First-principles data

Within HSE06, B on C's site next to B on Si's site in 3C-SiC (space group F-43m) (3C polytype, charge +1, spin 1/2, about Cs symmetry, nucleus: Si with 3 C at 1.85 to 1.88 Å and 1 B at 1.99 Å, 1.99 Å from the atom with the most spin, mean of 2 alike) (remark: probably depends on the cell's size; the isotropic part lacks core polarization) is found to have a Si-29 contact hyperfine constant of 11.1 MHz and an A_dip(²⁹Si) (A∥ = A_iso + 2A_dip) of -12.8 MHz.